[PBEsol on rescaled r2SCAN geometries] niobium phosphide [I4₁md, No. 109], freestanding 1.71-nm-diameter nanowire oriented along the [100] direction, 48 atoms/cell, cell formula Nb₂₄P₂₄, competing magnetic solution, m_max = 0.37 μ_B, Σm_i = 0.95 μ_B: relative energy per 48-atom cell (above its spin state with moments of up to 0.4 μB that sum to 1.27 μB) = 0.014 eV